{"formula": "SrB2Se6", "sg": "Cmce", "xc": "r2SCAN+rVV10 shifted to the HSE06 gap", "refractive index at long wavelengths": 2.44, "electronic permittivity": 5.96, "refractive index at 589 nm": 2.62, "birefringence at long wavelengths": 0.247, "birefringence at 589 nm": 0.311, "onset of direct absorption at 1 per μm [eV]": 2.87}
{"formula": "tetragonal Rh9MoNb2", "sg": "P4/mmm, No. 123", "xc": "r2SCAN", "absorption of a small sphere in water (400 to 700 nm) [μm²/μm³]": 5.9, "absorption of a small sphere in water (700 to 1350 nm) [μm²/μm³]": 2.3}
{"formula": "Sc2TiZnC", "sg": "P4/mmm", "xc": "r2SCAN", "remark": "metallic, and in good metals electrons carry most of the heat", "bulk over shear modulus": 1.26, "longitudinal sound speed [km/s]": 7.47, "transverse sound speed [km/s]": 4.64, "mean sound speed [km/s]": 5.11, "Debye temperature [K]": 595, "minimum lattice thermal conductivity [W/(m K)]": 1.4}
{"formula": "hexagonal AuPtSr2P2", "sg": "P-6m2, No. 187", "xc": "r2SCAN", "volume [Å³/atom]": 23}
{"formula": "MgGa2Te4", "sg": "R-3m", "xc": "r2SCAN+rVV10", "nearest neighbours (Ga–Te) [Å]": 2.53, "nearest neighbours (Mg–Te) [Å]": 2.87}
{"formula": "hexagonal In3Ag2NiY3", "sg": "P-62m, No. 189", "xc": "r2SCAN", "permittivity at 633 nm (ε1)": -0.46, "permittivity at 633 nm (ε2)": 19}
{"formula": "orthorhombic Sn4Pd3Ca2", "sg": "Cmce, No. 64", "case": "119Sn Mössbauer spectroscopy", "xc": "r2SCAN", "mean isomer shift against CaSnO3 or SnO2 [mm/s]": 1.93}
{"formula": "tetragonal AlPdSr", "sg": "P4/nmm, No. 129", "xc": "r2SCAN", "permittivity at 633 nm (ε1)": -11, "permittivity at 633 nm (ε2)": 14}